{"compound": "Mo3Al3SiGe2", "space_group": "C2", "method": "LDA", "density of states within about 0.4 eV of the Fermi level [states/eV per atom]": 0.471}
{"compound": "ordered CdS0.5Se0.5", "space_group": "R-3m, no. 166", "system": "neutral Cd self-interstitial (Cd_{i}), simulation box of 28 atoms", "method": "PBE+D3", "density of states within about 0.4 eV of the Fermi level [states/eV per atom]": 0.104}
{"compound": "GeSc2Se2Te2", "space_group": "R3m, no. 160", "system": "neutral Te-site vacancy (VTe) (next to 3 Ge), simulation box of 28 atoms", "method": "rVV10", "density of states within about 0.4 eV of the Fermi level [states/eV per atom]": 0.288}
{"compound": "Nb3S2O2", "space_group": "Pm, no. 6", "system": "S-site P (PS) (site 3 of 4), 12.5% P substitution", "method": "PBEsol", "density of states within about 0.4 eV of the Fermi level [states/eV per atom]": 0.416}
{"compound": "NbWMo2Se8", "space_group": "Pmm2", "system": "Sb substituting for Se (site 1 of 4), 1 in 16", "method": "r²SCAN+D3(BJ)", "density of states within about 0.4 eV of the Fermi level [states/eV per atom]": 0.269}
{"compound": "TaSeS", "system": "free-standing 2D crystal", "method": "LDA", "remark": "doubtful", "density of states within about 0.4 eV of the Fermi level [states/eV per atom]": 0.615}
{"compound": "PdTe2", "space_group": "C2/m, no. 12", "method": "PBE", "density of states within about 0.4 eV of the Fermi level [states/eV per atom]": 0.470}
{"compound": "Ti7C3N4", "space_group": "R3m, no. 160", "system": "N-site S (SN) (site 3 of 4), 25% S substitution", "method": "LDA", "density of states within about 0.4 eV of the Fermi level [states/eV per atom]": 0.380}
{"compound": "Te", "space_group": "P4/mmm, no. 123", "system": "substitutional Se dopant (SeTe) (site 1 of 2), 3.12% Se substitution", "method": "PBE+D3(BJ)", "density of states within about 0.4 eV of the Fermi level [states/eV per atom]": 0.598}
{"compound": "WTi3Si3Ge", "space_group": "Pm, no. 6", "system": "neutral Si-site vacancy (VSi) (next to 4 Ge, 2 Si, 4 Ti and 2 W), simulation box of 32 atoms", "method": "r2SCAN", "density of states within about 0.4 eV of the Fermi level [states/eV per atom]": 0.635}
{"compound": "face-centered cubic K", "system": "neutral vacancy (VK), simulation box of 27 atoms", "method": "PBE+D3(BJ)", "density of states within about 0.4 eV of the Fermi level [states/eV per atom]": 0.755}
{"compound": "ordered Ba0.75Sr0.25", "space_group": "P63/mmc, no. 194", "method": "PBEsol", "density of states within about 0.4 eV of the Fermi level [states/eV per atom]": 1.650}